First-principles data

With transition-state theory on r2SCAN+rVV10, we obtain for the reaction GeCl4(g) → GeCl3* + Cl* (dissociative adsorption) at two neighbouring top atoms (bare Si and bare Si) on otherwise H-terminated Si(111) (1.15 nm² supercell) (remark: this method missed its lab check on barriers) a log10 of the rate of crossing the barrier in s⁻¹ (from the gas at 1 Torr, per free site, 400 °C) of 4.1, a log10 of the rate of crossing the barrier in s⁻¹ (from the gas at 1 Torr, per free site, 600 °C) of 3.8, a log10 of the rate of crossing the barrier in s⁻¹ (from the gas at 1 Torr, per free site, 800 °C) of 3.6 and a log10 of the rate of crossing the barrier in s⁻¹ (from the gas at 1 Torr, per free site, 1000 °C) of 3.6.

Calculations on the etch step (*O)3Si(CH3) + H(g) → (*O)3Si(CH2•) + H2(g) (H• taking H) on α-cristobalite SiO2(101) slab terminated by 4.9 single Si–OH groups per nm² of surface (cell area 1.63 nm²) with transition-state theory on HSE06-D3(BJ)//r2SCAN+rVV10 with a CCSD(T) cluster correction (remark: this method missed its lab check on barriers; semilocal DFT tends to lower or remove radicals' barriers) yield a log10 of the rate of crossing the barrier in s⁻¹ (from the gas at 1 Torr, per free site, 25 °C) of -1.6, a log10 of the rate of crossing the barrier in s⁻¹ (from the gas at 1 Torr, per free site, 250 °C) of 1.4 and a log10 of the rate of crossing the barrier in s⁻¹ (from the gas at 1 Torr, per free site, 600 °C) of 3.0.